DFT results

Cs2IrPdO6 (space group P-3m1), neutral Pd interstitial, 30-atom cell, from the pure elements
functional: PET-OMat-S (machine-learned potential)
remark: not the ground state
formation energy: 0.6 eV

In2Ga2PAs3 (space group Pm, monoclinic), neutral interstitial fluorine, 32-atom supercell, elemental reference states
functional: SevenNet-l3i5 (machine-learned potential)
formation energy: -2.5 eV

TiMo6Al (space group C2/m), neutral C interstitial, 24-atom cell, from the pure elements
functional: r2SCAN+D3(BJ)-ATM
formation energy: 0.3 eV

MgSc2Au4Al (space group R-3m, rhombohedral), neutral scandium monovacancy, 32-atom supercell, elemental reference states
functional: HSE06
remark: doubtful: it includes the strain energy of another functional's geometry
formation energy: 2.7 eV

CsHSe (space group P-1, triclinic), neutral interstitial hydrogen, 36-atom supercell, elemental reference states
functional: r²SCAN
formation energy: 1.3 eV

InGa6AsSb6 (space group P1, triclinic), neutral antimony monovacancy (site 2 of 6), 42-atom supercell, elemental reference states
functional: LDA
remark: doubtful: it includes the strain energy of another functional's geometry
formation energy: 2.5 eV

K2YSbS4 (space group P2/m), neutral K vacancy (site 1 of 2), 32-atom cell, from the pure elements
functional: MACE-MPA-0 (machine-learned potential)
formation energy: 2.2 eV

Sn7Ge9 (space group P3m1, trigonal), neutral tin monovacancy (site 7 of 7), Ge-rich limit, 48-atom supercell
functional: PBEsol
remark: doubtful
formation energy: 1.6 eV